At the DFT-r2SCAN level, rruffite (Ca2Cu(AsO4)2·2H2O) shows an elastic constant C44 of 36.5 GPa, an elastic constant C55 of 41.7 GPa, an elastic constant C66 of 33.6 GPa, an elastic constant C15 of 14.2 GPa, an elastic constant C25 of 10.2 GPa and an elastic constant C35 of 10.0 GPa. At the DFT-r2SCAN level, Ir4SnSi3 (space group Pm) shows a product of resistivity and electron mean free path along the least favourable axis of 33.1 ×10⁻¹⁶ Ω m².